First-principles data

Task: estimate the DFT-PBE result for CoAg intermetallic [Pm-3m].
Answer: magnetic moment per atom 0.87 μB/atom